DFT results

crystal	symmetry	method	remark	mean electron effective mass [electron masses]
SrCaCdP2	Cmc21	DFT (PBEsol)	-	0.36
Fr5HF4	I4/m	TASK	-	0.59
Ga2SeS	Pm	HSE12s	doubtful	0.41
calcium monoaluminate (CaAl2O4)	P21/m	DFT (PBEsol)	doubtful	0.44
barium hafnium sulfide (BaHfS3)	Cmcm	HSE06 hybrid DFT	doubtful	0.48
Cd2Zn4STe5	Cm	r2SCAN meta-GGA	-	0.12
VTeI	P21/m	rev-vdW-DF2	doubtful	1.27
PbSi2Ge2O9	Ama2	r2SCAN meta-GGA	-	0.85
RhAsP	P21/c	LAK	-	1.88
Na2TlPS4	I-42m	DFT-LDA	-	0.56
CuAsF5	C2/c	rVV10	not the ground state; doubtful	4.26
Al2Ga2N3P	Pm	mBJ	-	0.26